When a Ga–Al defect pair (Ga$_{\mathrm{Ti}}$–Al$_{\mathrm{Ti}}$) in rutile TiO$_{2}$ (in the q = -2 charge state) is calculated with DFT (r2SCAN), the average partial charge from Bader analysis of 2 titanium atoms 4.4 Å away from the defect center is 2.35 e.